Simulation summary

1. cadmium oxide (CdO) (space group P6₃/m), (0001) surface plane, 7.4 Å film: DFT (PBEsol) calculated energy band gap 1.04 eV [observed: CdO (Fm-3m): optical gap 2.29 eV (polycrystal, direct, Burstein-shifted, electron concentration 0.9 to 1.6e20 cm-3, photocurrent quantum yield spectra)]
2. N4 Ti1 Zr3 (space group Cmmm), point defect Nᵢ[0], 32-atom cell, from the pure elements: DFT-LDA (remark: doubtful: it includes the strain energy of another functional's geometry) formation energy E_f 1.50 eV